Task: estimate the binary-encounter-Bethe (BEB) theory on G0W0 levels//ωB97X-D3(BJ) result for gaseous Ta(SH) (name: (sulfanyl)tantalum) (remark: not checked against measurements; a ground state's spin is unsure).
Answer: peak total electron-impact ionization cross section 11.8 Å² and electron energy at the peak of the ionization cross section 52 eV

Q: What does a mean-field microkinetic model on RPBE//rev-vdW-DF2 (worse than guessing on published processes) give for thermal ALD of MoSi2 on Mo/Si-terminated tetragonal MoSi2(110) from MoBr4, then Si3H8 (doses: 10 Pa for 2 s then 100 Pa for 10 s, with 5 s purges) (remark: this model missed its lab check; growth from the precursor alone may be false; a dose's limit may be the assumed depth at some temperatures)?
A: The lowest temperature of the ALD window (scanned from 50 to 400 °C) is 200 °C and the highest temperature of the ALD window (scanned from 50 to 400 °C) is 400 °C.

Task: estimate the LAK with a full core hole on r²SCAN geometries result for an O atom (neighbours In at 2.12 Å (which has 6 O), In at 2.15 Å (4 O), In at 2.22 Å (6 O), In at 2.33 Å (5 O); 2.38 Å from the defect) at an O vacancy (charge 0; the missing O was bonded to 4 In; nearest metals In at 1.6 Å, In at 1.9 Å, In at 2.0 Å, In at 2.7 Å and In at 3.6 Å) in amorphous InGaZnO_x (In/Ga/Zn molar ratio 4/1/1) (1 eV broadening, energy scale calibrated to ZnO's measured peak) (remark: such values missed their lab check; a learned potential made the glass).
Answer: onset of the O K-edge absorption (where the cross-section reaches 0.25 Mb) 530.91 eV, centroid of the O K-edge absorption (over 528 to 548 eV) 538.18 eV, peak energy of the O K-edge absorption (1st of 4 peaks) 533.2 eV, peak energy of the O K-edge absorption (2nd of 4 peaks) 535.0 eV, peak energy of the O K-edge absorption (3rd of 4 peaks) 539.1 eV and peak energy of the O K-edge absorption (4th of 4 peaks) 544.2 eV

Q: What does LDA give for tetragonal (P42/nmc) HfO2 co-doped with 3.12 at.% Ba and 3.12 at.% Mo (cation basis) (stress-free, one quasi-random Hf30BaMoO64 cell) (remark: not checked against measurements)?
A: The shortest edge of the pseudocubic cell is 5.033 Å, the middle edge of the pseudocubic cell is 5.047 Å and the longest edge of the pseudocubic cell is 5.143 Å.

Q: What does RPBE on r²SCAN geometries give for Be migration by the interstitial mechanism in TaN (P-62m) (remark: not checked against measurements; may not be converged with the cell's size)?
A: The solution energy at the highest saddle (against bulk Be) is 5.59 eV.

Task: estimate the HSE result for a single oxygen vacancy near the interface between (100)-oriented orthorhombic HfO2 and the amorphous SiO2 beneath it (0.3 Å into the orthorhombic HfO2 from interface 2, at a site bonded to 2 Hf + 1 Si) (remark: one site in one model; a metastable level; the defect moves or rebonds away from this site; a nearby site is lower; a lower state of another sort isn't counted; not converged with the cell's size; this method missed its lab check; includes rebonding).
Answer: vertical level above valence band of orthorhombic HfO2 (charge +1 to +2) 0.37 eV and mass-weighted displacement ΔQ between the charge states (+2/+1) 16.1 amu^½ Å

Q: What does HSE06-D3(BJ) on r²SCAN+rVV10 geometries give for one N atom on free-standing monolayer 1H-MoS2 with two S vacancies, one in each face and as close as they can be (at the transition state for passing through) (remark: bonds of the sheet break open)?
A: The net spin moment is 1 μB and the calculated gap between the filled and empty levels at Γ (in a periodic sheet of 79 atoms) is 0.76 eV.

Task: estimate the DD-RSH-CAM result for a W-on-Si substitution (WSi) in Si2CN4 (Aea2, No. 41) (remark: spin-orbit coupling matters here, and is left out; less sure for a partly filled d or f shell).
Answer: transition level above valence band (+2/+1) 2.01 eV, transition level below conduction band (+2/+1) 5.45 eV, transition level above valence band (+1/0) 3.31 eV and transition level below conduction band (+1/0) 4.14 eV

Task: estimate the HSE result for a single oxygen vacancy near the interface between (100)-oriented orthorhombic Hf0.5Zr0.5O2 and the amorphous SiO2 beneath it (5.9 Å into the orthorhombic Hf0.5Zr0.5O2 from interface 1) (remark: one site in one model; this method missed its lab check).
Answer: transition level above valence band of orthorhombic Hf0.5Zr0.5O2 (+2/+1) 3.64 eV, transition level above valence band of orthorhombic Hf0.5Zr0.5O2 (+1/0) 4.08 eV, transition level above valence band of orthorhombic Hf0.5Zr0.5O2 (0/-1) 5.06 eV and transition level above valence band of orthorhombic Hf0.5Zr0.5O2 (-1/-2) 5.14 eV

Task: estimate the GGA-PBEsol result for the band of the antisymmetric Si-N stretch of NH bonded to two Si (one mode per cell) at the reacting site before the step Ru(chd)(CO)3 → Ru(chd)(CO)2* + CO (chd = 1,3-cyclohexadiene) on β-Si3N4(0001) with 6.0 NH2 and 6.0 NH per nm² (1.5 nm² cell) (remark: such values missed their lab check in r2SCAN+rVV10; less sure, as it couples to atoms that were held).
Answer: harmonic wavenumber 931 cm-1

Q: What does harmonic transition-state theory on RPBE//rev-vdW-DF2 give for CH2C* → CH2* + C* on Al-terminated NiAl(100)?
A: The log10 of the forward rate constant in s⁻¹ (200 °C) is -2.0, the log10 of the forward rate constant in s⁻¹ (300 °C) is 0.6, the log10 of the forward rate constant in s⁻¹ (400 °C) is 2.5 and the log10 of the backward rate constant in s⁻¹ (300 °C, per site at unit coverages) is -7.0.

Task: estimate the PBEsol ΔSCF on r²SCAN+rVV10 geometries result for a surface Ta atom (bonded to 10 Ta, and to Cl of the adsorbate; 0.1 Å above the adsorbate-free surface's top heavy atom; one of 6 alike) beside reacted SiCl4 (split into ClSi (on Ta) and 3 × Cl (on Ta)) on uncovered (110) face of tantalum (coverage 0.81 per nm²) (remark: its lab check passed, but had no case like this; other products may be lower).
Answer: core-level Ta 4f7/2 binding energy (from the Fermi level, calibrated to one measured line) 22.00 eV and core-level Ta 4f7/2 binding-energy shift (relative to the substrate's own line) 0.44 eV

Task: estimate the RPBE ΔSCF on r²SCAN+rVV10 geometries result for a C atom (bonded to H and 2 C, and to 2 Mo of the surface; one of 2 alike) of intact adsorbed Ru(acac)3 on bare Mo(110) (coverage 0.65 per nm²) (remark: not checked against measurements; partly dissociated, with a bond stretched by over 18%; at best metastable, as a reacted form is lower).
Answer: core-level C 1s binding-energy shift (relative to C bonded to 4 H in gaseous CH4, after adding the adsorbate-free surface's work function) -2.01 eV

Q: What does GGA-PBEsol give for Si diffusion along the coherent interface of W(001) with TiN(001) (matched at 1:1 surface cells, rotated by 0°, TiN strained by 5.9% and 5.9%) (remark: the same calculation in r2SCAN missed its lab check; an idealized interface)?
A: The activation energy including any defect formation (along [010]) is 5.69 eV, the activation energy including any defect formation (along [-100]) is 5.69 eV, the activation energy in the easiest direction minus the bulk's is 0.71 eV and the activation energy in the easiest direction minus the bulk's, plus the segregation energy is 0.48 eV.

Task: estimate the optB88-vdW//PBE0-D3(BJ) result for the gas-phase reaction CH3CH2NCH2 → C2H5 + CH2N.
Answer: reaction enthalpy at 298 K 293.6 kJ/mol

Q: What does GGA-PBEsol give for the band of the rock of CH3 bonded to Si (the highest in wavenumber of 3 such; 3 modes per cell) at the reacting site after the step SiMe3Cl → SiMe3* + Cl* on adsorbate-free monoclinic HfO2(-111) (1.3 nm² cell) (remark: such values missed their lab check in r2SCAN+rVV10; the product may have lower forms)?
A: The harmonic wavenumber (intensity-weighted mean) is 828 cm-1.